Simulation summary

When orthorhombic Co3Ga (Pmmn) is calculated with r2SCAN, the magnetic moment is 1.22 Bohr magnetons per atom.